Calculated properties

Calculations on HfVGa (Imma, orthorhombic) with DFT (r2SCAN) yield a magnetic moment of 0.09 Bohr magnetons per atom.
Calculations on Ca3EuSb2O (I4mm, tetragonal) with r2SCAN+rVV10 yield a first-neighbor distance r(Ca–O) of 2.35 Å, a first-neighbor distance r(Eu–O) of 2.88 Å, a first-neighbor distance r(Eu–Sb) of 3.21 Å and a first-neighbor distance r(Ca–Sb) of 3.24 Å.
With r2SCAN+U shifted to the HSE06 gap, we obtain for Ca2CrF6 (P4_2/mnm, tetragonal) a n(E ⊥ c) at 589 nm of 1.45 and a n (E ∥ c, λ = 589 nm) of 1.46.
With r2SCAN+rVV10, we obtain for Rb2NaInCl6 (P2_1/c, monoclinic) a hull distance of 0.0 meV per atom, a cohesive energy (E_coh) of 3.33 eV per atom and a mass per unit volume of 3.15 g/cm3.
Calculations on Sc6SiP2Te3 (C2/m, monoclinic) with DFT (r2SCAN) yield a rigidity modulus of 53.6 GPa, a Young's modulus of elasticity of 131 GPa, a Poisson's ratio of 0.23, a mass per unit volume of 4.61 g/cm3, a bulk modulus of 80.0 GPa and a universal anisotropy index A^U of 0.37.
Calculations on RbDy2CuSe4 (Cmcm, orthorhombic) with r2SCAN+rVV10 yield a me* of 0.59 m₀.
Calculations on La2Ir2Si (C2/c, monoclinic) with DFT (r2SCAN) yield an interband ε2 at 3 eV of 18 and an interband ε2 at 5 eV of 9.5.
With DFT (r2SCAN), we obtain for ScRhZn4 (F-43m) an average Bader charge of Sc of 1.59 e, an average Bader charge of Rh of -0.94 e and an average Bader charge of Zn of -0.16 e.
Calculations on Co3Rh2Pt2 (C2/m) with DFT (r2SCAN) yield a rigidity modulus of 86.0 GPa, a Young's modulus of elasticity of 229 GPa, a Poisson's ratio of 0.33, a mass per unit volume of 13.9 g/cm3, a bulk modulus of 223 GPa and a universal anisotropy index A^U of 2.5.
Calculations on MgIn12Bi3 (P4/mmm) with DFT (r2SCAN) yield an average Bader charge of Mg of 1.29 e, an average Bader charge of In of -0.03 e and an average Bader charge of Bi of -0.29 e.
Calculations on Y2Ni3PdAs4 (P-4m2) with DFT (r2SCAN) yield an average interband dielectric loss factor ε″ over the 800–2500 nm band of 34.
Calculations on Sr2Mg12Pt7 (P-6, hexagonal) with DFT (r2SCAN) yield a N(EF) with SOC of 0.35 per eV per atom.
With r2SCAN+rVV10, we obtain for Na2CeSnSe4 (P2/m) a first-neighbor distance r(Sn–Se) of 2.89 Å, a first-neighbor distance r(Ce–Se) of 2.93 Å and a first-neighbor distance r(Na–Se) of 3.00 Å.
Calculations on K2SrThSe4 (P2/m, monoclinic) with r2SCAN+rVV10 yield an electron m* (∥ b) of 0.53 m₀, a me* along [101] of 0.69 m₀ and an electron effective mass me* at 2° to [10−1] of 3.4 m₀.
With r2SCAN+rVV10, we obtain for Ba2CuAgAs2 (P-6m2, hexagonal) an n-type DOS effective mass of 1.1 m₀, an effective density of states in the conduction band at 300 K of 2.7e+19 per cm³, an energy offset of the second conduction band from the first of 0.11 eV, a hole eff. mass of 0.21 m₀, a hole DOS effective mass of 0.42 m₀ and a valence band effective density of states Nv at 300 K of 6.8e+18 per cm³.
Calculations on ScNbSb (I4/mmm, tetragonal) with DFT (r2SCAN) yield an antimony 5p occupation number per atom of 3.8 and a centroid of the occupied Sb 5p PDOS (EF = 0) of -3.59 eV.